Relaxed structures from a DFT study of H on N's site at the threading edge (a-type) dislocation in GaN (P63mc)

They can include metastable forms and reference structures, such as a clean host or a free molecule. Learned potentials proposed many of the starting structures, and made any amorphous part.

The defect in the dipole's cell (Ga340HN339, charge +2), relaxed in r2SCAN:
680
Lattice="27.1075 0 -0.0001 1.6682 27.6389 -0.0003 0 0 10.3674" pbc="T T T"
Ga 19.471 0.186 0.005
Ga 22.828 0.224 0.009
Ga 16.105 0.288 0.004
Ga 26.245 0.384 0.008
Ga 12.704 0.488 0.003
Ga 2.544 0.553 0.006
Ga 5.941 0.693 0.004
Ga 9.307 0.67 0.003
Ga 17.833 2.932 -0.001
Ga 21.149 2.901 0
Ga 24.481 2.963 0
Ga 0.751 3.11 0
Ga 4.169 3.304 -0.001
Ga 7.63 3.458 0.001
Ga 1.466 17.212 0.005
Ga 13.766 17.232 0.001
Ga 4.523 17.363 0.002
Ga 7.619 17.418 -0.001
Ga 10.713 17.372 0
Ga 23.787 19.647 0.031
Ga 18.519 19.76 0.023
Ga 26.882 19.92 0.026
Ga 15.46 19.963 0.005
Ga 2.884 20.071 0.012
Ga 12.351 20.098 0.003
Ga 6.037 20.158 0.005
Ga 9.201 20.167 0.002
Ga 21.004 22.326 0.043
Ga 17.516 22.575 0.002
Ga 28.189 22.726 0.021
Ga 4.35 22.847 0.009
Ga 14.171 22.767 0.004
Ga 7.62 22.902 0.004
Ga 10.886 22.876 0.003
Ga 19.409 25.141 0.009
Ga 22.817 25.087 0.024
Ga 26.318 25.317 0.021
Ga 15.986 25.354 0.006
Ga 2.594 25.463 0.013
Ga 12.609 25.536 0.004
Ga 5.951 25.587 0.007
Ga 9.278 25.617 0.005
Ga 25.046 22.662 0.125
N 18.025 8.418 1.944
N 21.158 8.366 1.944
N 24.297 8.414 1.944
N 14.933 8.565 1.943
N 27.402 8.562 1.943
N 3.317 8.792 1.933
N 11.916 8.78 1.935
N 6.136 9.191 1.884
N 9.098 9.177 1.886
N 19.627 11.162 1.935
N 22.695 11.154 1.934
N 16.594 11.312 1.937
N 25.738 11.293 1.937
N 1.623 11.532 1.936
N 13.604 11.535 1.937
N 4.56 11.826 1.92
N 10.672 11.82 1.92
N 7.619 11.941 1.914
N 21.161 13.891 1.918
N 18.161 14.044 1.929
N 24.172 14.009 1.928
N 15.19 14.298 1.939
N 27.141 14.282 1.938
N 3.017 14.52 1.935
N 12.211 14.525 1.934
N 6.071 14.656 1.931
N 9.163 14.657 1.931
N 19.711 16.74 1.921
N 22.623 16.694 1.919
N 25.544 17.025 1.93
N 16.782 17.053 1.94
N 1.444 17.238 1.945
N 13.78 17.257 1.942
N 4.509 17.378 1.943
N 7.616 17.428 1.941
N 10.72 17.387 1.941
N 15.478 19.972 1.947
N 12.358 20.101 1.949
N 9.201 20.166 1.95
N 16.119 0.245 1.971
N 19.476 0.151 1.972
N 22.826 0.179 1.975
N 26.229 0.33 1.97
N 12.715 0.448 1.97
N 2.534 0.51 1.97
N 9.31 0.643 1.974
N 5.938 0.665 1.974
N 17.836 2.905 1.963
N 21.148 2.873 1.963
N 24.477 2.929 1.964
N 14.495 3.028 1.964
N 0.746 3.072 1.964
N 11.091 3.234 1.969
N 4.165 3.265 1.969
N 7.63 3.443 1.983
N 19.525 5.612 1.955
N 22.784 5.616 1.955
N 16.262 5.69 1.957
N 26.065 5.701 1.956
N 12.961 5.848 1.961
N 2.284 5.867 1.96
N 5.7 6.143 1.971
N 9.556 6.123 1.972
N 23.735 19.738 1.95
N 18.576 19.767 1.962
N 26.843 19.938 1.961
N 2.863 20.076 1.957
N 6.028 20.157 1.952
N 21.111 22.22 2.014
N 17.545 22.536 1.971
N 24.746 22.486 1.993
N 14.181 22.744 1.964
N 28.124 22.687 1.977
N 4.332 22.824 1.966
N 7.614 22.885 1.962
N 10.888 22.859 1.961
N 22.83 25.043 1.991
N 19.434 25.083 1.98
N 26.272 25.23 1.979
N 16.002 25.312 1.971
N 2.573 25.416 1.973
N 12.618 25.506 1.968
N 5.942 25.556 1.969
N 9.278 25.592 1.968
H 21.168 19.207 2.088
Ga 19.483 2.013 2.594
Ga 22.821 2.04 2.595
Ga 16.141 2.105 2.593
Ga 26.196 2.176 2.597
Ga 12.752 2.299 2.595
Ga 2.495 2.353 2.598
Ga 5.925 2.528 2.6
Ga 9.329 2.508 2.599
Ga 21.153 4.72 2.591
Ga 17.874 4.753 2.59
Ga 24.443 4.775 2.591
Ga 0.661 4.91 2.591
Ga 14.573 4.874 2.59
Ga 4.055 5.105 2.595
Ga 11.198 5.078 2.595
Ga 7.637 5.312 2.634
Ga 16.427 7.53 2.59
Ga 19.574 7.452 2.59
Ga 22.742 7.455 2.589
Ga 25.9 7.538 2.59
Ga 1.903 7.69 2.591
Ga 13.332 7.677 2.591
Ga 4.914 7.906 2.59
Ga 10.321 7.891 2.591
Ga 18.066 10.249 2.589
Ga 21.159 10.194 2.588
Ga 24.257 10.244 2.588
Ga 15.024 10.405 2.588
Ga 27.313 10.399 2.588
Ga 3.198 10.631 2.584
Ga 12.034 10.624 2.584
Ga 6.116 10.979 2.582
Ga 9.118 10.97 2.583
Ga 19.62 12.973 2.586
Ga 22.698 12.964 2.585
Ga 16.598 13.142 2.584
Ga 25.737 13.119 2.585
Ga 1.607 13.372 2.585
Ga 13.622 13.378 2.585
Ga 4.582 13.634 2.587
Ga 10.651 13.631 2.586
Ga 7.618 13.738 2.586
Ga 21.153 15.669 2.574
Ga 24.193 15.815 2.572
Ga 18.141 15.852 2.576
Ga 15.203 16.138 2.59
Ga 27.128 16.118 2.59
Ga 3.022 16.342 2.592
Ga 12.208 16.351 2.589
Ga 6.078 16.472 2.59
Ga 9.158 16.474 2.589
Ga 22.543 18.436 2.616
Ga 19.773 18.482 2.628
Ga 25.412 18.849 2.586
Ga 16.906 18.887 2.587
Ga 1.359 19.062 2.601
Ga 13.865 19.088 2.59
Ga 4.475 19.202 2.595
Ga 10.758 19.214 2.59
Ga 7.618 19.254 2.591
Ga 19.151 21.546 2.611
Ga 23.084 21.504 2.603
Ga 26.541 21.73 2.642
Ga 15.776 21.786 2.592
Ga 2.729 21.898 2.605
Ga 12.493 21.929 2.591
Ga 5.993 21.987 2.596
Ga 9.242 21.997 2.592
Ga 21.116 24.153 2.597
Ga 24.599 24.35 2.626
Ga 17.651 24.385 2.593
Ga 28.035 24.522 2.61
Ga 14.257 24.584 2.594
Ga 4.295 24.66 2.6
Ga 7.618 24.724 2.596
Ga 10.925 24.699 2.594
Ga 22.816 26.933 2.6
Ga 19.448 26.966 2.596
Ga 26.232 27.086 2.605
Ga 16.039 27.164 2.595
Ga 2.539 27.257 2.601
Ga 5.934 27.404 2.598
Ga 9.287 27.443 2.596
Ga 12.642 27.357 2.595
Ga 7.613 8.457 2.713
N 21.155 4.733 4.548
N 17.878 4.766 4.548
N 24.44 4.791 4.548
N 0.653 4.93 4.549
N 16.436 7.525 4.535
N 19.577 7.454 4.536
N 22.74 7.458 4.536
N 25.892 7.537 4.534
N 1.883 7.679 4.529
N 13.351 7.663 4.53
N 4.877 7.879 4.518
N 10.356 7.863 4.52
N 7.612 8.158 4.505
N 18.061 10.24 4.529
N 21.159 10.191 4.529
N 24.261 10.238 4.529
N 15.017 10.384 4.529
N 27.32 10.381 4.528
N 3.207 10.612 4.524
N 12.026 10.602 4.525
N 6.131 10.937 4.5
N 9.102 10.926 4.502
N 19.612 12.967 4.522
N 22.703 12.961 4.521
N 16.579 13.119 4.524
N 25.757 13.099 4.522
N 1.623 13.351 4.528
N 13.606 13.355 4.529
N 4.596 13.613 4.52
N 10.636 13.608 4.52
N 7.618 13.719 4.515
N 21.149 15.67 4.495
N 18.118 15.83 4.508
N 24.219 15.792 4.499
N 15.192 16.116 4.534
N 27.141 16.098 4.534
N 3.031 16.328 4.533
N 12.197 16.333 4.53
N 6.08 16.461 4.53
N 9.152 16.462 4.529
N 22.601 18.442 4.524
N 19.733 18.495 4.54
N 25.445 18.829 4.519
N 16.884 18.869 4.526
N 1.362 19.059 4.547
N 13.857 19.077 4.538
N 4.473 19.201 4.543
N 10.755 19.209 4.539
N 7.616 19.252 4.54
N 19.485 2.029 4.558
N 16.14 2.127 4.557
N 22.823 2.058 4.558
N 26.195 2.201 4.557
N 12.751 2.327 4.56
N 2.493 2.383 4.561
N 5.925 2.55 4.57
N 9.326 2.529 4.569
N 14.579 4.89 4.55
N 4.048 5.129 4.558
N 11.203 5.101 4.559
N 7.634 5.322 4.593
N 19.181 21.54 4.583
N 23.082 21.48 4.572
N 15.795 21.791 4.561
N 26.484 21.753 4.595
N 2.705 21.913 4.565
N 12.502 21.937 4.553
N 5.985 21.999 4.554
N 9.242 22.007 4.551
N 21.116 24.188 4.57
N 24.597 24.347 4.585
N 17.655 24.41 4.562
N 28.02 24.544 4.57
N 14.261 24.604 4.559
N 4.287 24.682 4.562
N 7.616 24.742 4.558
N 10.926 24.717 4.557
N 22.821 26.947 4.57
N 19.445 26.989 4.566
N 26.23 27.104 4.567
N 16.038 27.192 4.561
N 2.535 27.285 4.563
N 5.933 27.428 4.563
N 12.64 27.381 4.562
N 9.286 27.465 4.563
Ga 19.471 0.189 5.19
Ga 22.832 0.222 5.191
Ga 16.105 0.289 5.187
Ga 26.239 0.374 5.191
Ga 2.541 0.55 5.19
Ga 12.704 0.488 5.187
Ga 5.94 0.692 5.188
Ga 9.306 0.67 5.187
Ga 17.833 2.933 5.183
Ga 21.149 2.9 5.184
Ga 24.481 2.962 5.184
Ga 0.75 3.107 5.183
Ga 14.488 3.06 5.182
Ga 4.168 3.302 5.183
Ga 11.086 3.27 5.182
Ga 7.629 3.457 5.184
Ga 19.526 5.623 5.179
Ga 22.784 5.629 5.179
Ga 16.264 5.7 5.177
Ga 26.063 5.715 5.176
Ga 2.28 5.88 5.171
Ga 12.964 5.859 5.171
Ga 9.552 6.149 5.169
Ga 5.705 6.173 5.168
Ga 18.023 8.407 5.179
Ga 21.158 8.36 5.179
Ga 24.298 8.406 5.179
Ga 14.933 8.545 5.179
Ga 27.402 8.545 5.178
Ga 3.312 8.768 5.177
Ga 11.922 8.755 5.178
Ga 6.167 9.133 5.155
Ga 9.065 9.118 5.156
Ga 19.62 11.14 5.179
Ga 22.7 11.134 5.179
Ga 16.577 11.283 5.179
Ga 25.754 11.265 5.178
Ga 1.639 11.502 5.177
Ga 13.589 11.505 5.176
Ga 4.583 11.794 5.172
Ga 10.649 11.787 5.172
Ga 7.619 11.914 5.17
Ga 21.158 13.862 5.181
Ga 18.132 14.001 5.179
Ga 24.199 13.969 5.176
Ga 27.168 14.244 5.179
Ga 15.164 14.262 5.178
Ga 3.041 14.492 5.18
Ga 12.188 14.497 5.179
Ga 6.081 14.637 5.178
Ga 9.154 14.638 5.178
Ga 19.671 16.648 5.175
Ga 22.658 16.601 5.15
Ga 16.751 17.017 5.185
Ga 25.574 16.982 5.186
Ga 1.466 17.213 5.188
Ga 13.757 17.233 5.184
Ga 4.522 17.364 5.186
Ga 7.617 17.418 5.183
Ga 10.709 17.373 5.183
Ga 23.878 19.727 5.162
Ga 18.447 19.769 5.183
Ga 26.873 19.919 5.197
Ga 15.444 19.96 5.187
Ga 2.878 20.074 5.193
Ga 12.344 20.098 5.185
Ga 6.033 20.159 5.187
Ga 9.198 20.167 5.185
Ga 21.033 22.354 5.219
Ga 24.713 22.519 5.222
Ga 17.515 22.586 5.198
Ga 28.129 22.717 5.205
Ga 4.336 22.846 5.193
Ga 14.17 22.768 5.188
Ga 7.616 22.902 5.188
Ga 10.885 22.876 5.187
Ga 19.407 25.144 5.195
Ga 22.831 25.1 5.204
Ga 26.283 25.275 5.204
Ga 15.985 25.356 5.19
Ga 2.582 25.455 5.196
Ga 12.609 25.536 5.188
Ga 5.948 25.585 5.19
Ga 9.277 25.617 5.188
Ga 21.183 19.205 5.447
N 17.836 2.907 7.147
N 21.148 2.874 7.147
N 24.477 2.93 7.147
N 14.493 3.029 7.148
N 0.746 3.071 7.148
N 19.525 5.612 7.138
N 22.784 5.615 7.138
N 16.261 5.69 7.14
N 26.065 5.7 7.14
N 12.96 5.848 7.145
N 2.284 5.865 7.144
N 18.024 8.415 7.128
N 21.158 8.363 7.127
N 24.297 8.411 7.127
N 14.931 8.561 7.127
N 27.404 8.557 7.126
N 3.318 8.791 7.117
N 11.915 8.78 7.119
N 6.136 9.19 7.067
N 9.098 9.177 7.069
N 22.696 11.147 7.117
N 19.625 11.155 7.118
N 16.589 11.303 7.121
N 25.744 11.281 7.119
N 1.625 11.529 7.12
N 13.603 11.533 7.12
N 4.561 11.825 7.103
N 10.671 11.819 7.104
N 7.619 11.94 7.098
N 21.159 13.882 7.107
N 18.147 14.02 7.114
N 24.189 13.976 7.108
N 15.185 14.292 7.122
N 27.146 14.275 7.122
N 3.02 14.519 7.118
N 12.208 14.523 7.117
N 6.072 14.656 7.115
N 9.162 14.657 7.114
N 22.659 16.577 7.052
N 19.678 16.659 7.087
N 16.773 17.048 7.13
N 25.552 17.018 7.133
N 1.451 17.239 7.129
N 13.771 17.255 7.126
N 4.512 17.378 7.127
N 7.616 17.428 7.125
N 10.717 17.387 7.124
N 23.888 19.737 7.088
N 18.434 19.78 7.11
N 26.889 19.942 7.138
N 15.429 19.976 7.13
N 2.88 20.078 7.138
N 12.34 20.104 7.132
N 6.032 20.159 7.135
N 9.196 20.168 7.133
N 14.172 22.749 7.147
N 4.33 22.826 7.149
N 7.612 22.887 7.145
N 10.884 22.861 7.144
N 19.475 0.154 7.157
N 22.826 0.182 7.158
N 16.116 0.251 7.154
N 26.228 0.328 7.154
N 2.533 0.509 7.154
N 12.713 0.45 7.153
N 9.309 0.644 7.157
N 5.937 0.665 7.158
N 11.09 3.235 7.153
N 4.165 3.264 7.153
N 7.63 3.443 7.167
N 5.7 6.143 7.155
N 9.555 6.123 7.156
N 21.079 22.289 7.157
N 24.682 22.468 7.204
N 17.524 22.551 7.156
N 28.116 22.69 7.16
N 19.425 25.098 7.165
N 22.827 25.056 7.176
N 26.264 25.224 7.169
N 15.998 25.317 7.154
N 2.571 25.415 7.157
N 12.615 25.509 7.152
N 5.941 25.557 7.153
N 9.276 25.593 7.152
N 21.197 19.342 7.287
Ga 22.769 18.321 7.686
Ga 19.6 18.42 7.734
Ga 22.985 21.437 7.709
Ga 19.484 2.015 7.778
Ga 22.821 2.041 7.778
Ga 16.139 2.108 7.777
Ga 26.196 2.174 7.778
Ga 12.751 2.3 7.779
Ga 2.495 2.353 7.781
Ga 5.925 2.528 7.784
Ga 9.329 2.508 7.783
Ga 21.153 4.721 7.774
Ga 17.874 4.754 7.774
Ga 24.443 4.775 7.774
Ga 0.661 4.909 7.774
Ga 14.572 4.874 7.774
Ga 4.055 5.104 7.779
Ga 11.197 5.078 7.779
Ga 7.637 5.312 7.818
Ga 16.427 7.529 7.774
Ga 19.574 7.451 7.773
Ga 22.742 7.454 7.773
Ga 25.901 7.536 7.774
Ga 1.905 7.688 7.774
Ga 13.33 7.675 7.775
Ga 4.915 7.905 7.773
Ga 10.321 7.891 7.774
Ga 18.064 10.245 7.773
Ga 21.158 10.19 7.772
Ga 24.259 10.24 7.772
Ga 15.02 10.4 7.773
Ga 27.317 10.392 7.773
Ga 3.2 10.629 7.768
Ga 12.033 10.623 7.768
Ga 6.117 10.978 7.766
Ga 9.117 10.969 7.767
Ga 19.617 12.966 7.77
Ga 22.699 12.957 7.769
Ga 16.587 13.129 7.773
Ga 25.75 13.1 7.772
Ga 1.612 13.369 7.77
Ga 13.618 13.375 7.769
Ga 4.583 13.633 7.771
Ga 10.649 13.63 7.77
Ga 7.618 13.737 7.77
Ga 21.155 15.665 7.773
Ga 18.117 15.82 7.78
Ga 24.219 15.766 7.775
Ga 15.193 16.133 7.772
Ga 27.14 16.112 7.773
Ga 3.027 16.34 7.775
Ga 12.203 16.348 7.773
Ga 6.079 16.471 7.774
Ga 9.156 16.473 7.773
Ga 16.844 18.893 7.791
Ga 25.473 18.864 7.791
Ga 1.382 19.066 7.784
Ga 13.837 19.087 7.777
Ga 4.483 19.203 7.778
Ga 10.748 19.214 7.775
Ga 7.618 19.254 7.775
Ga 19.121 21.532 7.76
Ga 26.503 21.741 7.763
Ga 15.763 21.787 7.773
Ga 2.723 21.9 7.777
Ga 12.488 21.931 7.774
Ga 5.992 21.988 7.777
Ga 9.24 21.998 7.775
Ga 21.11 24.171 7.781
Ga 24.591 24.32 7.78
Ga 17.647 24.393 7.781
Ga 28.029 24.521 7.785
Ga 14.254 24.587 7.778
Ga 4.293 24.661 7.782
Ga 7.617 24.725 7.779
Ga 10.923 24.7 7.778
Ga 22.819 26.935 7.784
Ga 19.444 26.974 7.78
Ga 26.228 27.081 7.777
Ga 16.037 27.168 7.779
Ga 2.538 27.256 7.782
Ga 5.934 27.404 7.781
Ga 9.286 27.444 7.78
Ga 12.64 27.359 7.779
Ga 7.613 8.456 7.897
Ga 21.302 19.63 9.374
N 22.673 18.35 9.608
N 22.506 21.162 9.642
N 19.486 2.027 9.742
N 16.14 2.127 9.742
N 22.822 2.058 9.742
N 26.196 2.206 9.74
N 12.751 2.327 9.744
N 2.494 2.385 9.744
N 21.154 4.733 9.732
N 17.878 4.765 9.732
N 24.44 4.792 9.732
N 0.654 4.932 9.733
N 14.579 4.89 9.734
N 4.048 5.13 9.742
N 11.203 5.101 9.743
N 16.436 7.526 9.719
N 19.577 7.454 9.72
N 22.74 7.459 9.72
N 25.892 7.537 9.718
N 1.884 7.68 9.713
N 13.352 7.665 9.715
N 4.877 7.879 9.702
N 10.357 7.863 9.704
N 7.612 8.158 9.69
N 18.062 10.242 9.714
N 21.158 10.191 9.713
N 24.261 10.238 9.713
N 15.021 10.389 9.714
N 27.32 10.381 9.713
N 3.206 10.613 9.708
N 12.027 10.603 9.709
N 6.131 10.938 9.684
N 9.103 10.926 9.685
N 19.613 12.968 9.705
N 22.702 12.96 9.704
N 16.592 13.134 9.712
N 25.757 13.097 9.709
N 1.622 13.353 9.713
N 13.611 13.357 9.713
N 4.596 13.613 9.704
N 10.638 13.609 9.704
N 7.619 13.719 9.699
N 21.151 15.674 9.695
N 24.207 15.785 9.706
N 18.166 15.869 9.713
N 15.204 16.119 9.716
N 27.139 16.103 9.715
N 3.031 16.329 9.717
N 12.203 16.334 9.715
N 6.082 16.461 9.714
N 9.155 16.462 9.713
N 19.78 18.555 9.669
N 16.915 18.881 9.738
N 25.434 18.869 9.74
N 1.365 19.06 9.734
N 13.867 19.077 9.727
N 4.477 19.2 9.728
N 10.759 19.209 9.724
N 7.619 19.252 9.725
N 19.166 21.542 9.749
N 15.79 21.793 9.742
N 26.549 21.752 9.745
N 2.727 21.91 9.742
N 12.502 21.937 9.737
N 5.992 21.998 9.737
N 9.245 22.006 9.735
N 17.654 24.408 9.75
N 14.261 24.605 9.744
N 4.292 24.683 9.746
N 7.618 24.743 9.742
N 10.926 24.716 9.741
N 26.231 27.119 9.744
N 16.038 27.192 9.745
N 2.538 27.289 9.746
N 5.935 27.429 9.747
N 12.64 27.381 9.746
N 9.286 27.465 9.746
N 9.327 2.529 9.753
N 5.925 2.55 9.754
N 7.634 5.323 9.777
N 21.108 24.18 9.769
N 24.598 24.34 9.759
N 28.031 24.548 9.754
N 22.825 26.937 9.756
N 19.444 26.989 9.75
Ga 6.168 9.133 10.339
Ga 9.066 9.118 10.34
Ga 14.489 3.06 10.366
Ga 11.087 3.27 10.366
Ga 19.525 5.624 10.362
Ga 22.784 5.629 10.362
Ga 16.264 5.7 10.36
Ga 26.063 5.715 10.36
Ga 2.281 5.881 10.355
Ga 12.964 5.859 10.355
Ga 9.552 6.15 10.353
Ga 5.705 6.174 10.352
Ga 18.024 8.409 10.363
Ga 21.157 8.361 10.363
Ga 24.297 8.406 10.362
Ga 14.935 8.548 10.363
Ga 27.402 8.545 10.363
Ga 3.312 8.769 10.361
Ga 11.923 8.756 10.362
Ga 19.62 11.144 10.363
Ga 22.699 11.136 10.362
Ga 16.582 11.292 10.363
Ga 25.754 11.265 10.364
Ga 1.638 11.504 10.36
Ga 13.591 11.507 10.361
Ga 4.584 11.794 10.356
Ga 10.65 11.787 10.356
Ga 7.62 11.914 10.354
Ga 21.158 13.869 10.357
Ga 18.15 14.028 10.361
Ga 24.196 13.968 10.363
Ga 27.165 14.247 10.362
Ga 15.169 14.266 10.363
Ga 3.041 14.492 10.364
Ga 12.191 14.498 10.363
Ga 6.082 14.637 10.362
Ga 9.155 14.638 10.362
Ga 22.641 16.635 10.359
Ga 19.73 16.75 10.359
Ga 16.766 17.022 10.366
Ga 25.565 16.985 10.357
